{"compound": "Si0.5Ge0.5(100)-2×1 passivated with one chlorine atom per dimer atom", "system": "one impact of a neutral 35 eV Ar atom, normal incidence, aimed at a point 0.1 Å from the middle of the widest gap between the top atoms, trajectory passing 1.85 Å from a Ge atom 1.2 Å below the top and 0.23 Å from a Ge atom 2.5 Å below the top, slab at 0 K, at peak force on the projectile", "method": "r2SCAN+rVV10 on r2SCAN geometries", "remark": "not checked against measurements; one trajectory, not a mean", "relative potential energy (reference: substrate at rest, projectile far from the surface) [eV]": 24.02}